| Compound | Symmetry | Case | Functional | Remark | Result |
|---|---|---|---|---|---|
| VC | Fm-3m | F at a vacancy trap on the C sublattice, F coordinated by 6 V and 12 C, vacancy formation energy included, F referenced to F2 gas and removed C to elemental C | RPBE on rescaled r2SCAN geometries | not checked against measurements; run without spin, though r2SCAN would give the crystal moments | solution energy without ZPE correction -2.76 eV; E_sol incl. r2SCAN ZPE -2.74 eV |
| TaN | P-62m | I interstitial, preferred site, I from HI with H2 evolution | PBEsol on rescaled r2SCAN geometries | not checked against measurements; the small cell strains the interstitial, raising its energy | solution energy without ZPE correction 12.04 eV; E_sol incl. r2SCAN ZPE 12.07 eV |
| ZrB2 | P6/mmm | Hf-on-Zr substitution, Δμi ≤ 0 and vacancy E_f ≥ 0 as the only bounds on the rich limits, no limits from other compounds | r2SCAN | not checked against measurements; may not be converged with the cell's size | solution energy of Hf under Zr-rich conditions, relative to bulk Hf 0.00 eV; solution energy of Hf under B-rich conditions, relative to bulk Hf -3.20 eV |
| one extra Fe atom in organosilicate glass (SiCOH) with a 1:1 methyl:Si ratio | - | charge 0 e, most stable site in each amorphous cell, cell-averaged | DD-PBE0 on r2SCAN geometries | not checked against measurements; the glass is a bond-switching model | solution energy relative to an isolated Fe atom -0.67 eV |
| Ni3Si | Pm-3m | Bi-on-Ni substitution, Δμi ≤ 0 and vacancy E_f ≥ 0 as the only bounds on the rich limits, no limits from other compounds | PBEsol on r2SCAN geometries | not checked against measurements | solution energy of Bi under Ni-rich conditions, relative to bulk Bi 4.03 eV; solution energy of Bi under Si-rich conditions, relative to bulk Bi 3.33 eV |
| an extra Ir atom in hydrogenated amorphous carbon (a-C:H) with 36% H | - | charge +1, Fermi level at mid-gap, mean over cells' lowest sites | DD-PBE0 on r2SCAN geometries | not checked against measurements; the glass is a bond-switching model; charge or spin leaves the guest in some cells | solution energy relative to an isolated Ir atom -3.18 eV |
| RhSi | Pnma | Sc-on-Rh substitution | RPBE on r2SCAN geometries | not checked against measurements | dissolution energy of Sc with elemental bulk Sc and Rh as reference states 1.19 eV |
| Ta2AlC | P6_3/mmc | F at a vacancy trap on the C sublattice, F at C vacancy, 3 Ta and 3 Al neighbours, vacancy formation included, F2 gas and elemental C references | r2SCAN | not checked against measurements; a site further from the vacancy may bind it more | solution energy without ZPE correction 0.69 eV; E_sol (with ZPE) 0.73 eV |
| WN | Pm-3m | Cl trapped at a vacancy of W, Cl next to 3 W and 7 N, host N displaced off the lattice sites, including the vacancy's formation, Cl taken from Cl2 gas, removed W referred to the pure element | PBEsol on rescaled r2SCAN geometries | not checked against measurements | solution energy without ZPE correction 3.43 eV; E_sol incl. r2SCAN ZPE 3.47 eV |
| RuSi | Pm-3m | Sb-on-Ru substitution | RPBE on r2SCAN geometries | not checked against measurements; may not be converged with the cell's size | dissolution energy of Sb with elemental bulk Sb and Ru as reference states 6.35 eV |
| vitreous HfAl2O5 | - | one Ar atom, most favorable site in one cell, center to nearest glass atom 2.03 Å before insertion, shortest contact after insertion 2.67 Å for Ar–O | rev-vdW-DF2 on r2SCAN+rVV10 geometries | not checked against measurements; a learned potential made the glass; bonds of the glass change | insertion energy (from the gas phase, negative when bound) 1.65 eV |
| V2N | P-31m | Cd-on-N substitution, lowest-energy inequivalent site, rich limits bounded by the elemental phases or spontaneous vacancy formation, competing compounds not considered | optB86b-vdW on r2SCAN geometries | not checked against measurements | solution energy of Cd under V-rich conditions, relative to bulk Cd 6.18 eV; solution energy of Cd under N-rich conditions, relative to bulk Cd 9.46 eV |